| crystal | system | functional | remark | result |
|---|---|---|---|---|
| the reaction Me-amd* + H2O* → HMe-amd* + OH* on Ir(111) | HMe-amd: N,N'-dimethylacetamidine, Me-amd: N,N'-dimethylacetamidinate | r²SCAN+rVV10//rev-vdW-DF2 | not checked against measurements | ΔrE for separately adsorbed species 0.34 eV |
| amorphous WO3 slab with a surface OH density of 4.1 per nm², modeling the native oxide on tungsten | reaction O-H* + Hf(NMe2)4 → O-Hf(NMe2)3* + HNMe2 (Hf(NMe2)4 = tetrakis(dimethylamido)hafnium) at a full inhibitor layer of trimethoxy(propyl)silane (bound by Si(nPr)(OMe)3 + H* → SiC5H13O2* + CH4O; 2.0 per nm²), A = 1.46 nm² per cell | rev-vdW-DF2//r²SCAN+rVV10 | not checked against measurements; one patch of a glass that a learned potential made | E(separated products) − E(separated reactants) -0.37 eV |
| a-HfO2 (6.7 OH/nm²) | reaction O-[C4H12NSi]* + Hf(MeCp)2Me2 → O-Hf(MeCp)2Me* + [C4H12NSi]Me (Hf(MeCp)2Me2 = dimethylbis(methylcyclopentadienyl)hafnium) at a full inhibitor layer of bis(dimethylamino)dimethylsilane (bound by SiMe2(NMe2)2 + H* → SiC4H12N* + C2H7N; 1.7 per nm²), less one molecule per cell,, A = 1.19 nm² per cell | r²SCAN+rVV10 | not checked against measurements; one patch of a glass that a learned potential made; other bonds change too | ΔEr for forming the adsorbed products from the non-interacting reactants -1.46 eV; E(separated products) − E(separated reactants) -0.22 eV |
| Al–Cl scission on Al/Co-terminated CoAl(110) (*Al(N(CH3)2)Cl → *Al(N(CH3)2) + *Cl) | - | optB88-vdW//rev-vdW-DF2 | this method puts whole depositions too far uphill | ΔrE for separately adsorbed species 0.15 eV |
| H-covered Si(001)-2×1, with its top layer of Ge | reaction H* + H* → H2(g) (recombinative desorption) at the two atoms of one dimer (Ge-H and Ge-H), A = 2.36 nm² per surface cell | RPBE//r²SCAN+rVV10 | not checked against measurements | E_rxn to fully separated products 1.01 eV; reaction energy with products still adsorbed 1.03 eV; energy cost of desorbing the gaseous product from the surface -0.02 eV |
| the reaction chd* → cyclo[CH2CHCHCHCHCH]* + H* on Ru(10-15) | chd: 1,3-cyclohexadiene | optB88-vdW//rev-vdW-DF2 | not checked against measurements | ΔrE for separately adsorbed species -0.36 eV |
| a-SiO2 (4.1 OH/nm²) | reaction [C2H3O2]* + HfCp2Me2 → Me* + [C2H3O2]Hf(C5H5)2Me (HfCp2Me2 = bis(cyclopentadienyl)dimethylhafnium) at a full inhibitor layer of acetic acid (bound by AcOH + OH* → C2H3O2* + H2O; 3.4 per nm²), A = 1.45 nm² per cell | optB88-vdW//r²SCAN+rVV10 | not checked against measurements; one patch of a glass that a learned potential made; the separated products may be too high; the slab has a lower form | E(separated products) − E(separated reactants) -0.88 eV |
| CCHCHCHCCC* fragmentation step giving CCHCHCHC* + C2* on a NiAl(110) slab with an Al/Ni mixed termination | - | RPBE//rev-vdW-DF2 | not checked against measurements | ΔrE for separately adsorbed species -0.09 eV |
| elementary step MoO(NH3)Cl2* → MoO(NH2)Cl2* + H* on β-Mo2N(001) (Mo/N termination) | - | RPBE//rev-vdW-DF2 | this method puts whole depositions too far uphill | ΔrE for separately adsorbed species -0.79 eV |
| amorphous SiN:H containing 20 at.% hydrogen (modeled as Si44N62H26) | reaction Si-N + H2 → Si-H + H-N of one molecule with one Si-N bond, averaged over 3 representative bonds | rev-vdW-DF2 on r²SCAN+rVV10 geometries | the same calculation in r2SCAN+rVV10 missed its lab check on reaction energies; the glass is a bond-switching model; at some sites the attacked bond doesn't fully break | reaction energy ΔE referenced to the isolated molecule and the bare glass, negative if favorable 1.75 eV |
| dissociation of adsorbed Ta(CH3NCH2) into adsorbed Ta and adsorbed CH3NCH2 on the Al-terminated Al3Ta(110) surface | - | r²SCAN+rVV10//rev-vdW-DF2 | this method puts whole depositions too far uphill | ΔrE for separately adsorbed species 1.26 eV |
| bixbyite In2O3(111) with a bridging hydroxyl coverage of 3.4 OH/nm² | reaction OH* + MeSO3H → O3SMe* + H2O (surface group's replacement), A = 1.78 nm² per surface cell | rev-vdW-DF2//r²SCAN+rVV10 | not checked against measurements | E_rxn at the most stable site found (separated products vs. separated reactants) -1.45 eV |